First-principles data

Crystal  System  Method  Remark  Result
gaseous GeHCl⁻  doublet, anion of: chlorogermylene  ωB97X-D3(BJ)  -  zero-point energy correction 0.171 eV
B4 OZn  substitutional Fe on the Zn site (Fe_Zn), lowest-energy structure taken separately for each charge  HSE06  not checked against measurements  relaxation volume in charge state 0 1.4 Å^3; slope of the defect formation energy versus biaxial strain in the (001) plane (tensile positive) for charge state 0 -19 meV/%; rate of change of the formation energy with uniaxial-stress tensile strain along [100], q = 0, lowest value over orientations -9 meV/%; dE_f/dε for uniaxial stress ∥ [100] (ε > 0 in tension, q = 0, max. over orientations) 2 meV/%
bare Mo(110)  surface Mo atom (bonded to 10 Mo, and to 2 C of the adsorbate; 0.1 Å above the adsorbate-free surface's top heavy atom) beside intact adsorbed 1,3-dimethylimidazol-2-ylidene, coverage 0.89 per nm²  r²SCAN+rVV10  -  smallest bond length d(Mo–Mo) 2.71 Å; maximum bond distance r_max(Mo–Mo) 3.20 Å; d(Mo–C_ads) 2.37 Å
amorphous 4:2:3 indium-gallium-zinc oxide  Zn atom (neighbours O at 1.85, 1.90 and 1.95 Å; nearest metal Zn at 3.03 Å; 2.69 Å from the defect) at an O vacancy (charge +2; the missing O was bonded to 2 In, 1 Ga and 1 Zn; nearest metals Ga at 2.1 Å, In at 2.4 Å, In at 2.5 Å, Zn at 2.7 Å and In at 3.0 Å)  r2SCAN  not checked against measurements; a learned potential made the glass; without the cell's charged background, about 0.2 eV higher per unit of positive charge; with the core hole its sign may differ  Zn 1s binding energy shift in the initial-state approximation, relative to the Zn mean in the pristine film 0.57 eV; initial-state Zn 1s core-level binding energy shift relative to the same atom in the defect-free structure 0.62 eV
F⁻ production by DEA to gas-phase CuF2 with CuF as the neutral fragment  -  CCSD(T)//ωB97X-D3(BJ)  not checked against measurements  reaction threshold energy from thermochemistry at 0 K 0.44 eV
bare Si(100), with buckled dimers (p(2×2))  C atom (bonded to 3 H and N) of intact adsorbed MeNH2, coverage 0.85 per nm²  HSE06 ΔSCF on r²SCAN+rVV10 geometries  not checked against measurements  core-level C 1s binding-energy shift (relative to C bonded to 3 H and N in gaseous MeNH2) 0.11 eV
gas-phase ion-pair formation e⁻ + nHexNH2 → CH3CH2CH2CH2CH2CH2⁺ (rearranged) + NH2⁻ + e⁻  parent molecule: hexylamine  r²SCAN-D4//ωB97X-D3(BJ)  not checked against measurements  reaction threshold energy from thermochemistry at 0 K 9.62 eV
dissociation of adsorbed SiHN(C(CH3)(NCH(CH3)2))(CH(CH3)2) into adsorbed iPr-amd and adsorbed SiH on Ni/Si-terminated NiSi(111)  iPr-amd: N,N'-diisopropylacetamidinate  optB88-vdW//rev-vdW-DF2  not checked against measurements; the surface itself rearranges  reaction energy relative to isolated adsorbed species, without coadsorbate interactions -0.76 eV
a-SrTiO3  reaction Ti-O + H2O → Ti-OH + H-O of one molecule with one Ti-O bond, at one 1.96 Å bond selected for low product energy, attacked Ti coordinated by 5 O, leaving O by 2 Ti and 1 Sr, its other bonds at 103° and 121° to the breaking bond  r²SCAN on r²SCAN+rVV10 geometries  not checked against measurements; a learned potential made the glass; other bonds change too; the search is unsure in glasses with a metal  energy of the pre-reaction complex relative to the gas-phase molecule and the bare glass 0.22 eV
cyclo[CH2CH2CH2CH2CH](ads) → cyclo[CH2CH2CH2CHCH](ads) + H(ads) over Si-terminated Mo3Si (110)  -  r²SCAN+rVV10//rev-vdW-DF2  the same calculation in rev-vdW-DF2 missed its lab check  activation barrier relative to the adsorbed reactant 1.19 eV
oxygen vacancy in amorphous mixed In–Ga oxide, metal ratio In:Ga = 1:5  180-atom model no. 7  HSE06 + transition-state theory with r²SCAN prefactors  a learned potential made the glass; not checked against measurements  log10 D (cm²/s) at 100 °C, q = +2 -19.7; log10 D (cm²/s) at 200 °C, q = +2 -16.2; log10 D (cm²/s) at 300 °C, q = +2 -13.9; log10 D (cm²/s) at 400 °C, q = +2 -12.3
gas-phase dissociative ionization e⁻ + BMe2I → BMe2 + I⁺ + 2 e⁻  -  ωB97M-V//ωB97X-D3(BJ)  not checked against measurements  reaction threshold energy from thermochemistry at 0 K 14.01 eV